DFT results

Formula	Case	Functional	Remark	Electronic energy of the quintet relative to the triplet [eV]
gaseous VS⁻	triplet, anion of: vanadium monosulfide	B2GP-PLYP-D3(BJ)//ωB97X-D3(BJ)	a ground state's spin is unsure	0.10
gaseous Ta(NMe2)	name: (dimethylamido)tantalum	B2GP-PLYP-D3(BJ)//ωB97X-D3(BJ)	spin-contaminated	0.49
gaseous Mo(MeCp)⁺	triplet, cation of: (methylcyclopentadienyl)molybdenum	r2SCAN-D4//ωB97X-D3(BJ)	-	0.21
gaseous WCp(CO)⁺	triplet, cation of: carbonyl(cyclopentadienyl)tungsten	B2GP-PLYP-D3(BJ)//ωB97X-D3(BJ)	-	0.47
gaseous MoBr(CO)2⁺	triplet, cation of: bromodicarbonylmolybdenum	PBE0-D3(BJ)//ωB97X-D3(BJ)	a ground state's spin is unsure	0.27
gaseous V(OiPr)2⁻	triplet, anion of: diisopropoxovanadium	r2SCAN-D4//ωB97X-D3(BJ)	-	0.15
gaseous Zr(MeCp)⁻	triplet, anion of: (methylcyclopentadienyl)zirconium	PBE0-D3(BJ)//ωB97X-D3(BJ)	-	0.20
gaseous RhF2⁺	triplet, cation of: rhodium difluoride	ωB97M-V//ωB97X-D3(BJ)	-	0.59
gaseous CoF	name: cobalt monofluoride	B2GP-PLYP-D3(BJ)//ωB97X-D3(BJ)	a ground state's spin is unsure	-0.10
gaseous RhO⁻	triplet, anion of: rhodium monoxide	B2GP-PLYP-D3(BJ)//ωB97X-D3(BJ)	-	0.65
gaseous Re(O)Me	name: methyloxorhenium	PBE0-D3(BJ)//ωB97X-D3(BJ)	-	0.07
gaseous Ta(NEt2)	name: (diethylamido)tantalum	ωB97M-V//ωB97X-D3(BJ)	-	0.55
gaseous MoOCl⁻	triplet, anion of: chlorooxomolybdenum	B2GP-PLYP-D3(BJ)//ωB97X-D3(BJ)	a ground state's spin is unsure	0.20
gaseous MoCpCl2⁻	triplet, anion of: dichloro(cyclopentadienyl)molybdenum	ωB97M-V//ωB97X-D3(BJ)	-	0.28
gaseous Mo(MeCp)(CO)⁻	triplet, anion of: carbonyl(methylcyclopentadienyl)molybdenum	r2SCAN-D4//ωB97X-D3(BJ)	a ground state's spin is unsure	0.01
gaseous WF2Cl⁻	triplet, anion of: chlorodifluorotungsten	ωB97M-V//ωB97X-D3(BJ)	-	0.20
gaseous Mo(O)Me⁻	triplet, anion of: methyloxomolybdenum	B2GP-PLYP-D3(BJ)//ωB97X-D3(BJ)	a ground state's spin is unsure; spin-contaminated	0.10
gaseous PdOBr⁺	triplet, cation of: bromooxopalladium	PBE0-D3(BJ)//ωB97X-D3(BJ)	a ground state's spin is unsure	0.14
gaseous MoH(CO)2⁺	triplet, cation of: dicarbonylhydridomolybdenum	B2GP-PLYP-D3(BJ)//ωB97X-D3(BJ)	a ground state's spin is unsure	0.14
gaseous RhOF	name: fluorooxorhodium	B2GP-PLYP-D3(BJ)//ωB97X-D3(BJ)	-	0.51
gaseous WCpH2⁻	triplet, anion of: (cyclopentadienyl)dihydridotungsten	r2SCAN-D4//ωB97X-D3(BJ)	-	0.11